Calculations on the reaction As-As + HF → As-F + H-As of one molecule with one As-As bond in amorphous As2Se3 network (at one 2.55 Å bond picked for a low transition state, with the attacked As bonded to 2 Se and 1 As, and the leaving As to 2 Se and 1 As at angles of 101° and 103° to the bond) with r²SCAN+rVV10 (remark: this method missed its lab check on reaction energies; a learned potential made the glass) yield a free energy of reaction (each gas at 1 bar, 25 °C) of 0.46 eV, a free energy of reaction (each gas at 1 bar, 400 °C) of 0.98 eV and a free energy of reaction (each gas at 1 bar, 900 °C) of 1.64 eV.